DFT results

When orthorhombic TbDyAg2Te4 (Cmm2) is calculated with r2SCAN+rVV10 shifted to the HSE06 gap, the refractive index in the long-wavelength limit is 3.09, the electronic contribution to the dielectric constant is 9.53, the refractive index at 589 nm is 3.77, the birefringence Δn at long wavelengths is 0.087, the Δn at 589 nm is 0.094 and the optical absorption edge at 1 μm⁻¹ (direct transitions only) is 1.90 eV.
We ran r2SCAN+rVV10 shifted to the HSE06 gap on tetragonal Rb3PaS8 (I-42m) and found that its refractive index in the long-wavelength limit is 2.12, its electronic contribution to the dielectric constant is 4.48, its refractive index at 589 nm is 2.26, its birefringence Δn at long wavelengths is 0.181, its Δn at 589 nm is 0.191 and its Vd is 7.2.
When GaCrSe3 (Cmc21) is calculated with r2SCAN+rVV10 shifted to the HSE06 gap, the refractive index in the long-wavelength limit is 2.97, the electronic contribution to the dielectric constant is 8.83, the refractive index at 589 nm is 3.64, the birefringence Δn at long wavelengths is 0.235, the Δn at 589 nm is 0.045 and the optical absorption edge at 1 μm⁻¹ (direct transitions only) is 1.83 eV.
We ran r2SCAN+rVV10 shifted to the HSE06 gap on triclinic C10H7Br3N2O (P-1) and found that its refractive index in the long-wavelength limit is 1.97, its electronic contribution to the dielectric constant is 3.88, its refractive index at 589 nm is 2.09, its birefringence Δn at long wavelengths is 0.461, its Δn at 589 nm is 0.590 and its Vd is 8.7.
We ran r2SCAN shifted to the HSE06 gap on trigonal Ba3PuZr2O9 (P-3m1) and found that its refractive index in the long-wavelength limit is 1.97, its electronic contribution to the dielectric constant is 3.87, its refractive index at 589 nm is 2.00, its birefringence Δn at long wavelengths is 0.020, its Δn at 589 nm is 0.023 and its Vd is 44.
When rhombohedral SrSi(BO3)2 (R-3) is calculated with r2SCAN shifted to the HSE06 gap, the refractive index in the long-wavelength limit is 1.69, the electronic contribution to the dielectric constant is 2.84, the refractive index at 589 nm is 1.70, the birefringence Δn at long wavelengths is 0.053, the Δn at 589 nm is 0.055 and the Vd is 79.
We ran r2SCAN+rVV10 shifted to the HSE06 gap on rhombohedral Na2NbI6 (R-3) and found that its refractive index in the long-wavelength limit is 2.35, its electronic contribution to the dielectric constant is 5.53, its refractive index at 589 nm is 2.56, its birefringence Δn at long wavelengths is 0.084, its Δn at 589 nm is 0.348 and its optical absorption edge at 1 μm⁻¹ (direct transitions only) is 1.23 eV.
We ran r2SCAN+rVV10 shifted to the HSE06 gap on C13H12N2O2 (P-1) and found that its refractive index in the long-wavelength limit is 1.73, its electronic contribution to the dielectric constant is 2.98, its refractive index at 589 nm is 1.76, its birefringence Δn at long wavelengths is 0.249, its Δn at 589 nm is 0.297 and its Vd is 23.
When monoclinic Rb2Re3Se6 (C2/c) is calculated with r2SCAN+rVV10 shifted to the HSE06 gap, the refractive index in the long-wavelength limit is 2.88, the electronic contribution to the dielectric constant is 8.31, the refractive index at 589 nm is 3.31, the birefringence Δn at long wavelengths is 0.079, the Δn at 589 nm is 0.114 and the optical absorption edge at 1 μm⁻¹ (direct transitions only) is 2.12 eV.
When Nb2Ir2GeSi (Pm) is calculated with r2SCAN shifted to the HSE06 gap, the refractive index in the long-wavelength limit is 4.11, the electronic contribution to the dielectric constant is 16.9, the refractive index at 589 nm is 5.19, the birefringence Δn at long wavelengths is 0.001, the Δn at 589 nm is 0.006 and the optical absorption edge at 1 μm⁻¹ (direct transitions only) is 1.85 eV.
When tetragonal SrCaCr2O8 (I-4m2) is calculated with r2SCAN shifted to the HSE06 gap, the refractive index in the long-wavelength limit is 2.01, the electronic contribution to the dielectric constant is 4.04, the refractive index at 589 nm is 2.09, the birefringence Δn at long wavelengths is 0.108, the Δn at 589 nm is 0.118 and the Vd is 17.
We ran r2SCAN+rVV10 shifted to the HSE06 gap on tetragonal FrEuCl3 (I4/mcm) and found that its refractive index in the long-wavelength limit is 1.68, its electronic contribution to the dielectric constant is 2.82, its refractive index at 589 nm is 1.72, its birefringence Δn at long wavelengths is 0.005, its Δn at 589 nm is 0.007 and its Vd is 22.
We ran r2SCAN+rVV10 shifted to the HSE06 gap on rhombohedral AgBrCl2 (R-3m) and found that its refractive index in the long-wavelength limit is 2.24, its electronic contribution to the dielectric constant is 5.03, its refractive index at 589 nm is 2.49, its birefringence Δn at long wavelengths is 1.118, its Δn at 589 nm is 1.505 and its optical absorption edge at 1 μm⁻¹ (direct transitions only) is 2.35 eV.
When orthorhombic germanium dibromide (GeBr2) (Cmce) is calculated with r2SCAN+rVV10 shifted to the HSE06 gap, the refractive index in the long-wavelength limit is 2.42, the electronic contribution to the dielectric constant is 5.83, the refractive index at 589 nm is 2.57, the birefringence Δn at long wavelengths is 0.105, the Δn at 589 nm is 0.132 and the Vd is 12.
We ran r2SCAN+rVV10 shifted to the HSE06 gap on C13H16N2O6 (P-1) and found that its refractive index in the long-wavelength limit is 1.65, its electronic contribution to the dielectric constant is 2.72, its refractive index at 589 nm is 1.68, its birefringence Δn at long wavelengths is 0.216, its Δn at 589 nm is 0.249 and its Vd is 31.
When monoclinic K3TiOF5 (Cm) is calculated with r2SCAN shifted to the HSE06 gap, the refractive index in the long-wavelength limit is 1.50, the electronic contribution to the dielectric constant is 2.26, the refractive index at 589 nm is 1.52, the birefringence Δn at long wavelengths is 0.122, the Δn at 589 nm is 0.132 and the Vd is 56.
We ran r2SCAN shifted to the HSE06 gap on monoclinic CsZn4(BO3)(PO4)2 (P21/m) and found that its refractive index in the long-wavelength limit is 1.59, its electronic contribution to the dielectric constant is 2.53, its refractive index at 589 nm is 1.60, its birefringence Δn at long wavelengths is 0.028, its Δn at 589 nm is 0.029 and its Vd is 66.
When RaCo2(AsO4)2 (R-3) is calculated with r2SCAN+U shifted to the HSE06 gap, the refractive index in the long-wavelength limit is 1.84, the electronic contribution to the dielectric constant is 3.40, the refractive index at 589 nm is 1.87, the birefringence Δn at long wavelengths is 0.023, the Δn at 589 nm is 0.026 and the Vd is 39.
We ran r2SCAN+rVV10 shifted to the HSE06 gap on orthorhombic Ba2Ge2Te5 (Pna21) and found that its refractive index in the long-wavelength limit is 3.04, its electronic contribution to the dielectric constant is 9.25, its refractive index at 589 nm is 3.67, its birefringence Δn at long wavelengths is 0.059, its Δn at 589 nm is 0.423 and its optical absorption edge at 1 μm⁻¹ (direct transitions only) is 1.58 eV.
We ran r2SCAN+U shifted to the HSE06 gap on PbCuNiF6 (P-31c) and found that its refractive index in the long-wavelength limit is 1.58, its electronic contribution to the dielectric constant is 2.51, its refractive index at 589 nm is 1.60, its birefringence Δn at long wavelengths is 0.020, its Δn at 589 nm is 0.021 and its Vd is 53.
When NbTeO5 (P1) is calculated with r2SCAN shifted to the HSE06 gap, the refractive index in the long-wavelength limit is 2.26, the electronic contribution to the dielectric constant is 5.12, the refractive index at 589 nm is 2.36, the birefringence Δn at long wavelengths is 0.199, the Δn at 589 nm is 0.240 and the Vd is 17.
When Ba2Mn2AlF11 (P32) is calculated with r2SCAN+U shifted to the HSE06 gap, the refractive index in the long-wavelength limit is 1.50, the electronic contribution to the dielectric constant is 2.26, the refractive index at 589 nm is 1.51, the birefringence Δn at long wavelengths is 0.003, the Δn at 589 nm is 0.003 and the Vd is 87.
When monoclinic Tl3ScSb2S6 (C2/m) is calculated with r2SCAN+rVV10 shifted to the HSE06 gap, the refractive index in the long-wavelength limit is 3.51, the electronic contribution to the dielectric constant is 12.3, the refractive index at 589 nm is 4.59, the birefringence Δn at long wavelengths is 0.048, the Δn at 589 nm is 0.138 and the optical absorption edge at 1 μm⁻¹ (direct transitions only) is 1.60 eV.
When AlCrF6 (Fm-3m) is calculated with r2SCAN+U shifted to the HSE06 gap, the refractive index in the long-wavelength limit is 1.42, the electronic contribution to the dielectric constant is 2.03, the refractive index at 589 nm is 1.43, the Vd is 79, the optical absorption edge at 1 μm⁻¹ (direct transitions only) is 6.88 eV and the theoretical optical absorption onset relative to Eg is 1.46 eV.